First-principles data

r2SCAN predicts that NiPd4 in R-3m (FM) has a formation energy from the elements of -0.02 eV atom⁻¹.
r2SCAN gives ordered Sn0.5Si0.125Ge0.375 in Pmm2 a volume per atom of 28.3 Å³ per atom.